Simulation summary

InGaZnO4 in a low-density amorphous state at 5.24 g/cm³, Ga atom (bonded to 5 O; to 4 O without the defect; 2.52 Å from the defect) at interstitial H (charge -1; as a hydroxyl; nearest metals Ga at 2.5 Å, Ga at 2.7 Å, In at 2.7 Å, Ga at 3.3 Å and Zn at 3.3 Å)
functional: r²SCAN
remark: such values missed their lab check; a learned potential made the glass; metals trap two of the electrons, and in HSE06 such forms are almost never as stable as charge +1; includes a lasting rearrangement of the glass
⁷¹Ga NMR quadrupolar coupling parameter C_Q: -3.5 MHz
asymmetry parameter of the nuclear quadrupole interaction: 0.52